Calculated properties

crystal & symmetry & functional & remark & theoretical bandgap [eV] & experiment \\
\hline
orthorhombic perovskite lanthanum chromium oxide & - & HSE & not the ground state & 3.6 & band gap 3.21 eV (powder) \\
orthorhombic AlGaS$_{2}$Te & Pmm2 & DFT-LDA & - & 2.1 & - \\